| crystal | system | method | remark | interatomic distance from Hf to each of its 3 nearest Si among the neighbours of Hf and of its original site [Å] | Hf–Si stretching force constant for the 3 nearest Si atoms among the neighbors of Hf and of its initial site [eV/Å²] | interatomic distance from Hf to each of its 3 nearest C among the neighbours of Hf and of its original site [Å] | Hf–C stretching force constant for the 3 nearest C atoms among the neighbors of Hf and of its initial site [eV/Å²] | interatomic distance between Hf and the 4th nearest of the silicon atoms neighboring it or its starting position [Å] | Hf–Si stretching force constant for the 4th nearest Si among the neighbors of Hf and of its initial site [eV/Å²] |
|---|---|---|---|---|---|---|---|---|---|
| 4H-carborundum | Hf_C defect, 4H structure, neutral defect, hafnium relaxed away from the hexagonal carbon site, resembling an interstitial-vacancy complex | hybrid DFT (HSE06) | from a small supercell, whose images affect the defect strongly | 2.31 | 18.9 | 2.32 | 6.4 | 2.79 | 3.8 |